At the r2SCAN level, Nb on In's site in bixbyite In2O3 (Ia-3) (charge +2, on the In site with 6 O at 2.13 to 2.23 Å, atom: In with 6 O at 2.15 to 2.32 Å, 3.4 Å from the defect) shows a Bader charge of In (ground state) of 1.94 e and a change in the Bader charge of In (from the perfect crystal) of 0.00 e.

According to r2SCAN, W replacing Ga (W<sub>Ga</sub>) in InGaZnO<sub>4</sub> (P2/m) (row-ordered Ga/Zn, charge state +3) has a Bader charge of In (one atom 3.7 Å from the defect's centre) of 1.95 e.